DFT results

Within r2SCAN+U and HSE06, trigonal MnPdTeO6 (No. 163) is found to have a frequency of the most intense IR-active phonon of 517 cm⁻¹, an intensity of the strongest IR band of 3273 km/mol, a combined IR intensity of all vibrational modes of 5492 km/mol and a maximum polar-mode LO frequency ω_LO of 687 cm⁻¹.
Within r2SCAN+rVV10 and r2SCAN, In2Te5 (C2/m) is found to have a frequency of the most intense IR-active phonon of 42 cm⁻¹, an intensity of the strongest IR band of 763 km/mol, a combined IR intensity of all vibrational modes of 1575 km/mol and a maximum polar-mode LO frequency ω_LO of 200 cm⁻¹.
monoclinic CdSnAsP (No. 9) was studied in r2SCAN+rVV10 and r2SCAN, where its frequency of the most intense IR-active phonon equals 335 cm⁻¹, its intensity of the strongest IR band equals 176 km/mol, its combined IR intensity of all vibrational modes equals 1101 km/mol and its maximum polar-mode LO frequency ω_LO equals 346 cm⁻¹.
triclinic Tb2CuGe4O12 (No. 2) was studied in r2SCAN and HSE06, where its frequency of the most intense IR-active phonon equals 758 cm⁻¹, its intensity of the strongest IR band equals 2074 km/mol, its combined IR intensity of all vibrational modes equals 12158 km/mol and its maximum polar-mode LO frequency ω_LO equals 902 cm⁻¹.